First-principles data

the reaction Al(N(CH3)2)(hfac)* → Al(hfac)* + N(CH3)2* on Al/Cu-terminated η2-CuAl(001) (axes b < c < a) (hfac: hexafluoroacetylacetonate) was studied in harmonic transition-state theory on r2SCAN+rVV10//rev-vdW-DF2 (remark: the same calculation in rev-vdW-DF2 missed its lab check on barriers; the saddle has no imaginary mode on a rigid slab), where its log10 of the forward rate coefficient in s⁻¹ at 200 °C equals -1.8, its log10 of the forward rate coefficient in s⁻¹ at 300 °C equals 0.9, its log10 of the forward rate coefficient in s⁻¹ at 400 °C equals 2.8 and its log10 of the site-normalized backward rate constant in s⁻¹ at unit coverages, 300 °C equals 8.7.

A Zn atom (bonded to 4 O; 2.49 Å from the defect) at an O vacancy (charge 0; the missing O was bonded to 1 In and 2 Zn; nearest metals Zn at 1.2 Å, In at 1.8 Å, Zn at 2.5 Å, Zn at 3.3 Å and Zn at 3.3 Å) in amorphous oxide with a metal composition of In:Ga:Zn = 2:1:3 was studied in r²SCAN (remark: not checked against measurements; a learned potential made the glass; with the core hole its sign may differ), where its initial-state Zn 1s core-level shift (CLS) from the mean Zn binding energy in the defect-free film equals 0.71 eV and its change in the atom's initial-state Zn 1s binding energy on introducing the defect equals 0.60 eV.

Within ωB97M-V/SMD//B3LYP-D4, the breaking of the Si–O bond of SiF2–O by HF accompanied by H3O⁺ in aqueous solution, in the SiF2O(SiH2O) ring representing strained SiO2 (3 more waters included explicitly, 1 mol dm⁻³ etchant with its components already associated, proceeds associatively) (remark: this method missed its lab check; in ωB97M-V/SMD it lies below a neighboring minimum, so is no barrier from that side) is found to have a G_rel of the Si–F bond-forming, H-transfer transition state TS1 (25 °C, zero at separated reactants) of 32.5 kJ mol⁻¹ and a Gibbs free energy of TS2 (Si–O bond cleavage with H transfer) relative to the separated reactants at 25 °C of -41.2 kJ mol⁻¹.

Within PBEsol on HSE06 geometries, a palladium-on-titanium substitution in rutile (TiO2) (charge +2, spin 1, about Cs symmetry, nucleus: Ti with 6 O at 1.81 to 2.14 Å, 2.14 Å from the atom with the most spin) (remark: a lower, rearranged state exists) is found to have a Voronoi atomic spin population ρ of -0.025 electrons.

the gas-phase oxidative addition Ru(PhEt) + CH4 → RuH(PhEt)(CH3) (PhEt: ethylbenzene) was studied in ωB97M-V//ωB97X-D3(BJ) (ωB97X-V for some structures) (remark: this method missed its lab check on transition metals' reaction enthalpies), where its enthalpy of reaction at 298 K equals -75.2 kJ mol⁻¹, its ΔG_rxn (100 °C, 1 bar) equals -18.2 kJ mol⁻¹, its ΔG_rxn (200 °C, 1 bar) equals -2.8 kJ mol⁻¹, its ΔG_rxn (300 °C, 1 bar) equals 12.4 kJ mol⁻¹ and its ΔG_rxn (400 °C, 1 bar) equals 27.3 kJ mol⁻¹.

Within DD-PBE0 on HSE06 geometries, Ag on Zn's site next to interstitial Li in wurtzite ZnO in P63mc (charge +1, spin 1/2, about Cs symmetry, nucleus: Li with 3 O at 1.83 to 1.95 Å, 5 Zn at 2.42 to 2.59 Å and 1 Ag at 2.60 Å, part of the defect, 2.6 Å from the atom with the most spin) is found to have a ⁷Li isotropic hyperfine coupling constant of -1.71 MHz, a lithium-7 axial hyperfine parameter (A∥ − a_iso)/2 of -0.70 MHz, a ⁷Li quadrupolar coupling constant CQ of -0.30 MHz and a Voronoi atomic spin population ρ of -0.004 electrons.

The reaction NH3 → NH2* + H* (dissociative adsorption) on bare Au(111) surface (lateral cell area of 1.16 nm²) was studied in rev-vdW-DF2//r2SCAN+rVV10 (remark: not checked against measurements), where its ΔE_ads before reaction (negative if bound) equals -0.57 eV, its reaction energy relative to the separated reactants equals 1.36 eV and its E_rxn at the most stable site found (product vs. separated reactants) equals 0.95 eV.

Within r²SCAN, GaSb (F-43m) at a substitutional C doping level of 5.5×10²⁰ cm⁻³ (Sb-site dopant fraction x = 3.12%) (periodic doping, neutral charge state, lattice vectors held at pristine r2SCAN+rVV10 values, SOC off) (remark: not checked against measurements) is found to have a Fermi velocity relative to that of the undoped band, corrected for supercell zone folding of 0.97, a Bloch character of the unfolded band at the Fermi energy of 91 %, a projection of the band onto C atoms at the Fermi surface of 0.7 % and a replaced-atom character of the undoped band at the Fermi surface of 2.4 %.